Relaxed structures from a DFT study of C on O's site next to Ge on Si's site in SiO2 (P3221)

They can include metastable forms and reference structures, such as a clean host or a free molecule. Learned potentials proposed many of the starting structures, and made any amorphous part.

A periodic cell (CGeO95Si47, net moment 2 μB), relaxed in HSE06:
144
Lattice="-12.4556 4.3147 0 -2.4911 -12.9442 0 7.4733 4.3147 10.9336" pbc="T T T"
Si -6.133 -10.666 0.006
Si -8.642 -6.369 0.024
Ge -13.665 -6.176 0.093
O -4.703 -10.4 0.699
O -7.224 -6.084 0.731
O -2.27 -6.112 0.677
O -9.748 -1.827 0.707
O -4.75 -1.839 0.702
O -12.228 2.52 0.707
O -7.211 2.475 0.686
O -12.094 -5.872 0.767
O -4.745 -6.813 1.131
O -12.237 -2.558 1.106
O -7.247 -2.522 1.105
O -2.26 -2.543 1.113
O -9.726 1.829 1.106
O -4.706 1.821 1.129
O -9.695 -6.838 1.153
O -2.222 -11.031 1.396
Si -6.164 -6.56 1.848
Si -1.209 -6.597 1.794
Si -8.664 -2.258 1.821
Si -3.681 -2.278 1.828
Si -11.153 2.058 1.816
Si -6.144 2.05 1.816
Si -3.725 -10.816 1.916
Si -11.11 -6.526 1.862
O -1.697 -7.97 2.488
O -11.697 -7.904 2.463
O -6.65 -7.929 2.543
O -9.131 -3.616 2.549
O -11.622 0.679 2.505
O -6.613 0.685 2.528
O -4.157 -3.626 2.573
O -1.745 0.751 2.563
O -1.047 -5.44 2.915
O -8.518 -1.085 2.92
O -3.558 -1.105 2.928
O 1.422 -1.103 2.936
O -6.045 3.221 2.92
O -3.697 -9.645 3.027
O -6.03 -5.416 2.978
O -10.928 -5.47 3.067
Si -7.599 -8.632 3.643
Si -2.633 -8.6 3.643
Si -0.103 -4.336 3.618
Si -7.576 0.011 3.633
Si -10.097 4.336 3.61
Si -10.012 -4.313 3.704
Si -5.112 -4.3 3.686
Si -2.643 -0.003 3.662
O -8.55 -7.534 4.341
O -3.48 -7.413 4.307
O -1.028 -3.224 4.327
O -8.516 1.126 4.317
O 1.43 1.111 4.342
O -10.954 -3.223 4.417
O -6.065 -3.192 4.364
O -3.595 1.057 4.412
O 0.832 -5.025 4.738
O -1.664 -0.704 4.733
O -9.137 3.648 4.711
O -1.707 -9.319 4.752
O -9.034 -4.974 4.802
O -4.21 -4.967 4.847
O -6.661 -0.675 4.771
O -4.188 3.601 4.762
Si -1.164 -2.061 5.437
Si -8.661 2.287 5.428
Si -8.644 -6.386 5.47
Si 1.316 -6.358 5.498
Si -3.668 -6.343 5.485
Si -6.178 -2.034 5.483
Si -3.709 2.248 5.494
Si 1.28 2.263 5.457
O -7.242 2.565 6.138
O -7.21 -6.203 6.172
O -2.269 -6.058 6.226
O -4.744 -1.794 6.178
O 0.248 -1.784 6.158
O -9.745 -1.736 6.249
O -2.284 2.514 6.196
O 2.694 2.535 6.18
O -4.721 -6.964 6.538
O -2.234 -2.522 6.548
O 2.731 -2.499 6.546
O 0.221 -6.822 6.586
O -7.243 -2.468 6.615
O -4.775 1.81 6.621
O 0.208 1.776 6.559
O -7.255 6.133 6.566
Si -6.138 -6.714 7.253
Si -1.189 -6.556 7.314
Si -3.655 -2.296 7.258
Si -8.66 -2.222 7.34
Si 1.318 -2.243 7.276
Si -1.202 2.031 7.291
Si -6.217 2.073 7.282
Si 3.781 2.08 7.28
O -4.103 -3.719 7.878
O -6.745 0.706 7.949
O -1.685 -7.927 8
O 3.331 -7.924 8.015
O 0.827 -3.604 7.986
O -1.693 0.659 7.981
O 3.316 0.718 8.003
O -4.165 4.883 7.96
O -5.948 -5.579 8.376
O -1.026 -5.416 8.441
O -3.526 -1.183 8.424
O 1.462 -1.093 8.397
O -6.107 3.198 8.434
O -1.031 3.172 8.418
O 3.923 3.244 8.389
O 3.936 -5.426 8.507
Si -5.016 -4.433 9
Si 2.381 -8.623 9.116
Si -0.085 -4.301 9.122
Si -2.609 -0.043 9.11
Si 2.364 0.034 9.111
Si -7.67 0.111 9.13
Si -5.115 4.269 9.112
Si -0.112 4.296 9.113
C -6.098 -3.194 9.732
O 3.8 -3.068 9.715
O 1.457 -7.516 9.83
O -1.022 -3.211 9.843
O -3.555 1.059 9.806
O 1.393 1.135 9.773
O -6.01 5.414 9.805
O -1.078 5.37 9.824
O -4.077 -5.036 10.165
O 0.867 -4.988 10.227
O -1.661 -0.702 10.236
O -4.185 3.574 10.226
O 0.837 3.641 10.241
O 5.795 3.604 10.226
O 3.268 -0.598 10.29
O -6.757 -0.354 10.376
Si 3.757 -1.996 10.927
Si -3.692 2.211 10.928
Si 6.283 2.242 10.932
Si 1.295 2.258 10.926
Si -1.166 6.548 10.921

A periodic cell (CGeO95Si47, charge -1, net moment 1 μB), relaxed in HSE06:
144
Lattice="-12.4556 4.3147 0 -2.4911 -12.9442 0 7.4733 4.3147 10.9336" pbc="T T T"
Si -6.131 -10.674 0.015
Si -8.656 -6.383 0.028
O -4.705 -10.415 0.707
O -7.227 -6.098 0.718
O -2.272 -6.108 0.685
O -12.126 -5.898 0.74
O -9.729 -1.822 0.7
O -4.751 -1.825 0.7
O -12.226 2.509 0.717
O -7.224 2.521 0.684
O -4.745 -6.83 1.11
O -12.221 -2.52 1.099
O -7.238 -2.534 1.104
O -2.259 -2.545 1.091
O -9.716 1.813 1.118
O -4.721 1.843 1.136
O -9.7 -6.829 1.167
O -2.195 -11.099 1.336
Si -6.16 -6.568 1.831
Si -1.196 -6.589 1.79
Si -11.145 -6.515 1.833
Si -8.655 -2.261 1.82
Si -3.673 -2.275 1.813
Si -11.142 2.058 1.82
Si -6.163 2.083 1.81
Si -3.67 -10.849 1.874
O -1.653 -7.959 2.499
O -11.684 -7.893 2.489
O -6.648 -7.927 2.543
O -9.129 -3.615 2.546
O -4.145 -3.628 2.549
O -11.614 0.683 2.52
O -6.637 0.714 2.513
O -1.727 0.741 2.561
O -1.049 -5.425 2.907
O -8.503 -1.089 2.918
O -3.545 -1.108 2.918
O 1.433 -1.104 2.943
O -6.054 3.24 2.93
O -3.636 -9.673 2.99
O -10.95 -5.45 3.041
O -6.021 -5.415 2.95
Si -2.601 -8.616 3.623
Si -0.106 -4.332 3.623
Si -7.565 0.012 3.629
Si -10.086 4.334 3.618
Si -7.59 -8.627 3.651
Si -10.025 -4.314 3.692
Si -5.099 -4.305 3.664
Si -2.631 -0.003 3.655
O -3.467 -7.44 4.288
O -6.047 -3.195 4.338
O -1.034 -3.22 4.329
O -8.511 1.104 4.34
O -8.511 -7.527 4.38
O -10.953 -3.213 4.408
O -3.589 1.052 4.406
O 1.434 1.087 4.377
O -1.684 -9.326 4.748
O 0.815 -5.026 4.748
O -6.61 -0.671 4.731
O -1.671 -0.707 4.741
O -9.121 3.633 4.711
O -4.17 3.59 4.75
O -9.05 -4.981 4.79
O -4.195 -4.987 4.812
Si -1.188 -2.068 5.45
Si -8.662 2.274 5.441
Si -8.63 -6.365 5.494
Si -3.676 -6.368 5.462
Si 1.315 -6.359 5.504
Si -6.184 -2.044 5.466
Si -3.703 2.239 5.491
Si 1.291 2.261 5.468
O -7.213 -6.139 6.215
O -2.288 -6.08 6.224
O -4.767 -1.825 6.196
O 0.222 -1.785 6.177
O -7.251 2.54 6.17
O -2.28 2.503 6.197
O 2.706 2.533 6.188
O -9.767 -1.724 6.264
O -4.753 -6.994 6.48
O -7.309 -2.47 6.521
O -2.262 -2.538 6.545
O 2.709 -2.496 6.543
O 0.202 -6.841 6.57
O -4.774 1.809 6.614
O 0.218 1.804 6.583
O -7.247 6.141 6.582
Si -6.126 -6.701 7.27
Si -1.2 -6.567 7.307
Si -3.682 -2.329 7.285
Si 1.302 -2.243 7.283
Si -6.211 2.045 7.302
Si -1.201 2.045 7.305
Si 3.787 2.076 7.294
Si -8.661 -2.223 7.353
O -4.089 -3.738 7.93
O -4.189 4.868 7.91
O -1.686 -7.937 8.004
O 3.252 -7.924 7.971
O 0.814 -3.602 7.996
O -6.707 0.674 7.971
O -1.674 0.671 7.998
O 3.32 0.701 7.996
O -5.857 -5.659 8.436
O -1.024 -5.427 8.432
O -3.521 -1.168 8.403
O 1.454 -1.091 8.403
O -6.098 3.176 8.449
O -1.055 3.198 8.427
O 3.909 3.219 8.422
O 3.89 -5.379 8.469
Si 2.375 -8.626 9.117
Si -5.122 -4.342 9.063
Si -0.091 -4.314 9.126
Si -2.607 -0.048 9.107
Si 2.367 0.03 9.112
Si -5.102 4.266 9.093
Si -0.129 4.32 9.125
Si -7.646 0.074 9.153
C -6.35 -3.135 9.449
O 3.832 -3.061 9.696
O -3.541 1.063 9.807
O 1.406 1.145 9.767
O -5.993 5.407 9.799
O -1.068 5.42 9.823
O 1.442 -7.541 9.857
O -1.033 -3.234 9.856
O -4.146 -4.974 10.232
O 0.87 -5.001 10.221
O -1.658 -0.716 10.227
O -4.147 3.586 10.199
O 5.8 3.597 10.214
O 3.266 -0.604 10.293
O 0.812 3.644 10.25
O -6.779 -0.388 10.416
Ge -6.185 -2.007 10.87
Si 3.768 -2.01 10.914
Si -3.674 2.224 10.917
Si 6.297 2.242 10.919
Si 1.295 2.264 10.924
Si -1.19 6.606 10.918

A periodic cell (CGeO95Si47, charge -2), relaxed in HSE06:
144
Lattice="-12.4556 4.3147 0 -2.4911 -12.9442 0 7.4733 4.3147 10.9336" pbc="T T T"
Si -8.713 -6.317 0.019
Si -6.15 -2.074 0.014
Ge -1.229 -1.9 0
Si -8.651 2.254 0.043
O -4.784 -10.598 0.488
O -2.293 -6.158 0.705
O -9.786 -1.796 0.708
O -12.053 2.414 0.677
O -7.215 2.584 0.691
O -12.312 -6.106 0.763
O -7.312 -6.063 0.767
O -4.747 -1.869 0.762
Si -3.858 -11.905 0.855
O -2.312 -11.37 0.912
O -4.78 1.763 1.025
O -9.805 -6.832 1.085
O -4.821 -6.815 1.066
O -12.265 -2.571 1.095
O -7.282 -2.522 1.079
O -2.227 -2.695 1.246
O -9.615 1.787 1.245
Si -1.239 -6.655 1.832
Si -11.211 -6.572 1.835
Si -6.208 -6.578 1.835
Si -8.695 -2.258 1.802
Si -6.158 2.049 1.788
Si -3.655 -2.333 1.874
Si -11.091 2.017 1.871
O -1.654 0.458 2.347
O -1.708 -8.004 2.523
O -11.651 -7.949 2.539
O -6.706 -7.947 2.505
O -9.174 -3.617 2.52
O -6.677 0.683 2.473
O -4.204 -3.69 2.56
O -11.574 0.649 2.575
O -1.068 -5.441 2.894
O -8.53 -1.109 2.924
O -6.007 3.158 2.948
O -6.049 -5.473 3.001
O -11.024 -5.424 2.953
O -3.577 -1.183 3.014
O 1.444 -1.132 2.998
O -3.687 -9.8 3.191
Si -7.579 -8.663 3.648
Si -0.148 -4.341 3.611
Si -7.581 -0.007 3.617
Si -2.56 -0.032 3.553
Si -2.703 -8.724 3.653
Si -10.077 -4.329 3.655
Si -5.125 -4.348 3.693
Si -10.087 4.315 3.676
O -3.42 -7.398 4.343
O -6.083 -3.226 4.346
O -1.072 -3.217 4.307
O -8.51 1.089 4.342
O -3.462 1.1 4.273
O -8.541 -7.581 4.364
O -10.989 -3.237 4.403
O 1.487 1.118 4.405
O -9.097 -5.042 4.718
O -6.626 -0.695 4.722
O -1.607 -0.671 4.703
O -1.603 -9.235 4.803
O 0.738 -5.037 4.759
O -9.115 3.614 4.764
O -4.156 3.611 4.771
O -4.212 -4.963 4.867
Si -1.163 -2.04 5.405
Si -3.624 2.23 5.406
Si -8.648 -6.4 5.462
Si 1.283 -6.361 5.477
Si -3.637 -6.343 5.494
Si -6.188 -2.064 5.456
Si -8.639 2.247 5.459
Si 1.318 2.328 5.469
O 0.264 -1.821 6.124
O -9.746 -1.658 6.116
O -7.211 -6.167 6.15
O -4.78 -1.845 6.208
O -7.216 2.495 6.16
O -2.275 2.512 6.23
O 2.738 2.562 6.218
O -2.253 -6.01 6.259
O -7.294 -2.497 6.54
O -2.237 -2.461 6.531
O -4.736 1.717 6.485
O -4.705 -6.873 6.594
O 0.234 -6.812 6.612
O 2.746 -2.529 6.576
O 0.253 1.825 6.59
O -7.234 6.14 6.583
Si -8.721 -2.213 7.237
Si -6.129 -6.58 7.277
Si -1.175 -6.524 7.336
Si -3.644 -2.259 7.277
Si 1.319 -2.245 7.266
Si -6.116 2.035 7.251
Si -1.163 2.072 7.299
Si 3.814 2.106 7.324
O 3.135 -7.877 7.838
O -1.681 -7.881 8.04
O -4.003 -3.657 7.994
O 0.827 -3.584 8.012
O -6.629 0.701 8.003
O -1.627 0.704 8.026
O 3.333 0.715 7.994
O -4.099 5.037 8.053
O -5.991 -5.354 8.317
O -5.952 3.215 8.331
O 3.927 -5.398 8.373
O -3.519 -1.085 8.383
O 1.445 -1.065 8.356
O -1.024 3.221 8.428
O -1.037 -5.365 8.453
O 3.961 3.213 8.474
Si 2.282 -8.466 9.123
Si -5.029 -4.307 9.063
Si -0.129 -4.232 9.14
Si -7.592 0.004 9.101
Si -2.618 0.04 9.107
Si 2.394 0.014 9.092
Si -0.091 4.319 9.144
Si -5.123 4.364 9.111
O 1.171 -7.3 9.497
O -5.895 -3.108 9.67
O -6.13 5.457 9.697
O 3.904 -3.212 9.783
O -1.079 -3.093 9.775
O 1.444 1.093 9.819
O -3.577 1.158 9.762
O -1.045 5.381 9.893
O -4.204 -5.049 10.236
O -6.679 -0.694 10.226
O 3.311 -0.707 10.199
O 0.869 3.615 10.236
O 0.753 -4.86 10.33
O -1.735 -0.621 10.287
O -4.244 3.651 10.273
C 5.74 4.114 10.542
Si 1.214 -6.342 10.803
Si -6.204 -2.089 10.886
Si 3.767 -2.075 10.921
Si -3.743 2.27 10.93

A periodic cell (CGeO95Si47, net moment 2 μB), relaxed in DD-r2SCAN (41.7% exact exchange):
144
Lattice="-12.2604 4.2471 0 -2.4521 -12.7414 0 7.3562 4.2471 10.7833" pbc="T T T"
Si -6.029 -10.483 0.01
Si -8.5 -6.253 0.023
Ge -13.443 -6.059 0.088
O -2.197 -6.008 0.635
O -7.052 2.444 0.639
O -4.588 -10.244 0.661
O -7.069 -5.993 0.681
O -11.868 -5.794 0.719
O -9.551 -1.804 0.659
O -4.63 -1.804 0.653
O -11.987 2.471 0.656
O -4.629 -6.718 1.144
O -12.007 -2.521 1.124
O -7.087 -2.488 1.128
O -2.18 -2.511 1.125
O -9.523 1.79 1.134
O -9.502 -6.735 1.175
O -4.591 1.784 1.154
O -2.148 -10.848 1.405
Si -6.057 -6.487 1.819
Si -1.184 -6.515 1.769
Si -10.93 -6.448 1.836
Si -8.518 -2.254 1.795
Si -3.611 -2.268 1.797
Si -10.963 1.999 1.791
Si -6.04 1.992 1.792
Si -3.653 -10.675 1.889
O -1.696 -7.885 2.42
O -11.536 -7.817 2.399
O -11.46 0.625 2.44
O -6.573 -7.853 2.467
O -9.009 -3.613 2.473
O -4.117 -3.614 2.493
O -6.544 0.628 2.452
O -1.722 0.686 2.491
O -1.059 -5.393 2.911
O -8.415 -1.119 2.921
O -3.521 -1.132 2.922
O 1.373 -1.124 2.927
O -5.978 3.122 2.923
O -3.664 -9.54 3.019
O -5.961 -5.378 2.97
O -10.794 -5.418 3.054
Si -7.509 -8.5 3.593
Si -2.621 -8.47 3.592
Si -0.134 -4.268 3.57
Si -9.888 -4.248 3.649
Si -5.057 -4.24 3.63
Si -7.488 0.002 3.583
Si -2.625 -0.006 3.611
Si -9.968 4.266 3.562
O -8.442 -7.377 4.243
O -3.459 -7.266 4.207
O -1.047 -3.129 4.222
O -8.412 1.136 4.226
O -10.81 -3.126 4.308
O -5.994 -3.114 4.268
O -3.564 1.087 4.298
O 1.376 1.126 4.254
O -1.702 -9.134 4.723
O 0.782 -4.9 4.721
O -1.672 -0.652 4.721
O -6.574 -0.63 4.736
O -9.018 3.624 4.681
O -4.145 3.59 4.738
O -8.928 -4.86 4.773
O -4.158 -4.856 4.806
Si -8.497 -6.267 5.395
Si -3.594 -6.226 5.403
Si 1.306 -6.235 5.421
Si -6.068 -1.988 5.405
Si -1.139 -2.011 5.365
Si -3.639 2.233 5.414
Si 1.273 2.249 5.386
Si -8.515 2.267 5.354
O -7.05 -6.104 6.045
O 0.288 -1.763 6.035
O -7.082 2.519 6.017
O -2.179 -5.97 6.093
O -4.623 -1.775 6.054
O -9.543 -1.704 6.119
O -2.203 2.469 6.071
O 2.703 2.496 6.056
O -4.597 -6.855 6.482
O 0.272 -6.725 6.539
O -2.152 -2.5 6.5
O 2.734 -2.463 6.498
O 0.255 1.751 6.516
O -7.092 6.026 6.518
O -7.084 -2.436 6.559
O -4.656 1.77 6.559
Si -6.028 -6.637 7.148
Si -1.156 -6.484 7.211
Si -3.586 -2.293 7.16
Si -8.513 -2.207 7.236
Si 1.306 -2.234 7.178
Si -6.106 2.012 7.178
Si -1.173 1.976 7.194
Si 3.736 2.02 7.181
O -4.064 -3.706 7.742
O -1.681 -7.851 7.849
O 0.791 -3.594 7.843
O -1.688 0.607 7.839
O -6.658 0.652 7.805
O -4.122 4.758 7.805
O 3.252 -7.835 7.867
O 3.237 0.659 7.853
O -5.879 -5.544 8.3
O -3.497 -1.208 8.339
O 1.402 -1.115 8.318
O -6.033 3.103 8.348
O -1.052 3.087 8.34
O 3.839 3.146 8.314
O -1.037 -5.377 8.36
O 3.85 -5.373 8.419
Si -4.975 -4.371 8.88
Si 2.318 -8.49 8.991
Si -0.114 -4.24 8.997
Si -2.598 -0.048 8.984
Si 2.296 0.029 8.984
Si -7.573 0.107 9.002
Si -5.059 4.199 8.98
Si -0.141 4.228 8.986
C -6.058 -3.114 9.557
O 3.722 -2.99 9.552
O -3.531 1.075 9.634
O 1.348 1.154 9.605
O -1.083 5.334 9.649
O -5.94 5.365 9.624
O 1.406 -7.365 9.663
O -1.039 -3.128 9.67
O -4.052 -4.912 10.071
O 0.827 -4.875 10.127
O -1.662 -0.655 10.131
O -4.138 3.557 10.117
O 0.794 3.621 10.135
O 5.689 3.587 10.12
O 3.191 -0.559 10.177
O -6.667 -0.318 10.251
Si 3.708 -1.948 10.775
Si -3.625 2.194 10.775
Si 1.286 2.243 10.776
Si 6.2 2.223 10.775
Si -1.136 6.47 10.774

A periodic cell (CGeO95Si47, charge -1, net moment 1 μB), relaxed in DD-r2SCAN (41.7% exact exchange):
144
Lattice="-12.2604 4.2471 0 -2.4521 -12.7414 0 7.3562 4.2471 10.7833" pbc="T T T"
Si -6.024 -10.488 0.018
Si -8.512 -6.262 0.024
O -2.194 -6.005 0.643
O -7.063 2.486 0.634
O -4.588 -10.258 0.668
O -7.072 -6.004 0.67
O -11.896 -5.805 0.695
O -9.535 -1.801 0.651
O -4.628 -1.8 0.651
O -11.985 2.461 0.663
O -4.629 -6.73 1.125
O -11.991 -2.493 1.119
O -7.079 -2.495 1.125
O -2.174 -2.517 1.108
O -9.514 1.782 1.141
O -9.509 -6.725 1.182
O -4.603 1.805 1.159
O -2.117 -10.9 1.357
Si -6.054 -6.492 1.802
Si -1.17 -6.512 1.766
Si -10.962 -6.433 1.807
Si -8.51 -2.255 1.793
Si -3.599 -2.269 1.785
Si -10.953 2.001 1.794
Si -6.057 2.024 1.783
Si -3.6 -10.702 1.855
O -1.661 -7.875 2.434
O -11.525 -7.807 2.416
O -6.565 0.655 2.431
O -6.572 -7.85 2.466
O -9.006 -3.61 2.471
O -4.1 -3.621 2.474
O -11.449 0.631 2.454
O -1.702 0.677 2.49
O -5.953 -5.376 2.945
O -1.055 -5.382 2.904
O -8.403 -1.118 2.915
O -3.508 -1.135 2.91
O 1.383 -1.123 2.932
O -5.988 3.142 2.929
O -3.613 -9.563 2.992
O -10.809 -5.402 3.033
Si -7.502 -8.494 3.599
Si -2.597 -8.482 3.578
Si -0.132 -4.264 3.575
Si -9.897 -4.248 3.64
Si -5.045 -4.243 3.61
Si -7.478 0.008 3.574
Si -2.613 -0.007 3.602
Si -9.958 4.268 3.565
O -3.452 -7.287 4.193
O -5.976 -3.108 4.233
O -1.051 -3.128 4.226
O -8.408 1.124 4.237
O -8.409 -7.369 4.276
O -10.811 -3.119 4.298
O -3.557 1.083 4.291
O 1.38 1.112 4.278
O -1.688 -9.137 4.725
O 0.772 -4.902 4.729
O -1.682 -0.658 4.728
O -6.529 -0.619 4.696
O -9.004 3.617 4.68
O -4.13 3.58 4.725
O -8.939 -4.864 4.763
O -4.152 -4.871 4.781
Si -8.484 -6.247 5.417
Si -3.603 -6.244 5.388
Si 1.307 -6.239 5.426
Si -6.073 -1.991 5.383
Si -1.164 -2.021 5.378
Si -3.634 2.225 5.409
Si 1.28 2.249 5.395
Si -8.516 2.259 5.362
O -7.09 2.498 6.042
O -7.051 -6.053 6.086
O -2.193 -5.983 6.09
O -4.643 -1.797 6.064
O 0.26 -1.764 6.054
O -9.56 -1.701 6.131
O -2.2 2.461 6.071
O 2.71 2.495 6.064
O -4.619 -6.879 6.443
O 0.253 -6.743 6.522
O -2.183 -2.521 6.497
O 2.712 -2.46 6.489
O -7.144 -2.438 6.464
O 0.26 1.769 6.533
O -7.087 6.036 6.531
O -4.655 1.766 6.551
Si -6.017 -6.623 7.172
Si -1.165 -6.491 7.205
Si -3.618 -2.324 7.182
Si 1.292 -2.237 7.182
Si -6.1 1.986 7.194
Si -1.173 1.985 7.203
Si 3.739 2.019 7.193
Si -8.51 -2.212 7.252
O -1.686 -7.858 7.85
O 3.178 -7.838 7.826
O -4.072 -3.723 7.785
O 0.781 -3.595 7.85
O -6.625 0.623 7.823
O -1.674 0.614 7.849
O 3.241 0.647 7.848
O -4.139 4.746 7.767
O -3.494 -1.197 8.322
O 1.4 -1.117 8.322
O -1.068 3.103 8.346
O 3.822 3.128 8.341
O -5.811 -5.613 8.363
O -1.033 -5.388 8.354
O 3.792 -5.321 8.377
O -6.023 3.085 8.357
Si -5.081 -4.286 8.942
Si 2.312 -8.492 8.991
Si -0.118 -4.251 9.001
Si -2.598 -0.053 8.98
Si 2.302 0.021 8.984
Si -7.552 0.069 9.021
Si -5.047 4.196 8.963
Si -0.152 4.243 8.995
C -6.287 -3.078 9.331
O 3.755 -2.987 9.538
O -3.519 1.08 9.63
O 1.359 1.153 9.603
O -5.927 5.358 9.617
O 1.392 -7.383 9.684
O -1.046 -3.145 9.679
O -1.072 5.361 9.655
O -4.101 -4.869 10.113
O 0.831 -4.882 10.124
O -1.659 -0.664 10.122
O -4.11 3.566 10.096
O 0.785 3.617 10.135
O 5.683 3.577 10.112
O 3.196 -0.566 10.176
O -6.681 -0.356 10.281
Ge -6.081 -1.95 10.729
Si 3.722 -1.961 10.764
Si -3.611 2.203 10.764
Si 1.29 2.244 10.772
Si 6.212 2.223 10.763
Si -1.156 6.518 10.766

A periodic cell (CGeO95Si47, charge -2), relaxed in DD-r2SCAN (41.7% exact exchange):
144
Lattice="-12.2604 4.2471 0 -2.4521 -12.7414 0 7.3562 4.2471 10.7833" pbc="T T T"
Si -8.562 -6.207 0.019
Si -11.038 -2.013 0.001
Si -6.039 -2.021 0.019
Si -8.506 2.236 0.048
O -4.672 -10.399 0.476
O -11.819 2.353 0.621
O -2.21 -6.065 0.654
O -12.058 -6.002 0.708
O -7.143 -5.97 0.707
O -9.596 -1.778 0.663
O -4.626 -1.845 0.724
O -7.061 2.534 0.656
Si -3.767 -11.701 0.849
O -2.23 -11.181 0.923
O -9.596 -6.734 1.118
O -4.694 -6.727 1.082
O -12.036 -2.555 1.123
O -7.125 -2.493 1.101
O -4.66 1.728 1.056
O -2.141 -2.65 1.244
O -9.424 1.742 1.26
Si -1.219 -6.588 1.807
Si -11.02 -6.498 1.812
Si -6.093 -6.502 1.802
Si -8.55 -2.255 1.775
Si -3.57 -2.315 1.849
Si -10.909 1.946 1.838
Si -6.052 1.989 1.774
O -1.618 0.433 2.311
O -6.631 -7.859 2.434
O -1.736 -7.935 2.443
O -9.053 -3.615 2.444
O -6.596 0.626 2.415
O -11.501 -7.874 2.459
O -4.133 -3.668 2.503
O -11.419 0.581 2.496
O -1.081 -5.414 2.9
O -8.426 -1.141 2.919
O -5.941 3.068 2.949
O -10.877 -5.391 2.959
O -5.967 -5.422 2.979
O -3.514 -1.187 2.992
O 1.387 -1.163 2.977
O -3.695 -9.689 3.197
Si -2.528 -0.018 3.512
Si -2.714 -8.601 3.599
Si -7.489 -8.527 3.6
Si -9.945 -4.267 3.605
Si -5.059 -4.284 3.639
Si -0.178 -4.283 3.56
Si -7.495 -0.018 3.57
Si -9.965 4.236 3.615
O -3.42 -7.262 4.236
O -6.007 -3.146 4.245
O -1.082 -3.131 4.204
O -3.437 1.115 4.185
O -8.436 -7.424 4.274
O -10.844 -3.145 4.294
O -8.415 1.095 4.25
O 1.432 1.128 4.302
O -8.973 -4.918 4.694
O 0.701 -4.914 4.735
O -6.551 -0.656 4.697
O -1.601 -0.621 4.685
O -9.005 3.584 4.724
O -4.109 3.597 4.739
O -1.623 -9.067 4.755
O -4.167 -4.86 4.832
Si -1.131 -1.994 5.33
Si -3.547 2.221 5.329
Si -8.501 -6.278 5.392
Si -3.573 -6.237 5.412
Si 1.276 -6.24 5.397
Si -6.081 -2.024 5.382
Si -8.497 2.226 5.38
Si 1.301 2.305 5.387
O -7.054 -6.073 6.038
O 0.309 -1.803 6.001
O -9.545 -1.632 5.991
O -7.057 2.457 6.022
O -2.168 -5.939 6.119
O -4.66 -1.829 6.085
O -2.19 2.481 6.119
O 2.735 2.529 6.083
O -4.613 1.692 6.429
O -4.587 -6.775 6.54
O -7.138 -2.481 6.486
O 2.752 -2.493 6.53
O -2.152 -2.442 6.478
O 0.295 1.789 6.537
O -7.08 6.048 6.535
O 0.281 -6.712 6.553
Si -8.576 -2.21 7.133
Si -6.013 1.973 7.138
Si -6.022 -6.513 7.183
Si -1.142 -6.453 7.229
Si -3.572 -2.262 7.176
Si 1.31 -2.237 7.168
Si -1.13 2.013 7.206
Si 3.756 2.06 7.221
O 3.043 -7.794 7.681
O -6.557 0.634 7.828
O 3.251 0.671 7.843
O -1.668 -7.806 7.894
O -3.962 -3.658 7.852
O 0.793 -3.574 7.871
O -1.625 0.647 7.883
O -4.061 4.895 7.901
O 3.838 -5.367 8.295
O -5.919 -5.33 8.256
O -3.485 -1.121 8.302
O 1.393 -1.087 8.278
O -5.901 3.108 8.255
O -1.056 -5.32 8.361
O -1.023 3.122 8.361
O 3.852 3.139 8.388
Si -4.976 -4.248 8.947
Si 2.227 -8.339 8.992
Si -0.158 -4.176 9.011
Si -7.497 -0.003 8.962
Si -2.604 0.025 8.982
Si 2.327 0.015 8.965
Si -0.11 4.25 9.024
Si -5.072 4.271 8.983
O 1.15 -7.165 9.374
O -5.823 -3.025 9.498
O -6.055 5.386 9.532
O 3.824 -3.126 9.601
O -1.091 -3.023 9.61
O 1.397 1.12 9.647
O -3.553 1.154 9.6
O -1.054 5.339 9.715
O -4.158 -4.925 10.148
O 3.235 -0.659 10.093
O -6.582 -0.64 10.104
O 0.837 3.604 10.145
O 0.715 -4.761 10.214
O -1.73 -0.586 10.178
O -4.207 3.606 10.164
C 5.675 4.067 10.383
Si 1.211 -6.22 10.674
Si -6.084 -2.027 10.728
Si 3.722 -2.027 10.762
Ge 6.17 2.382 10.768
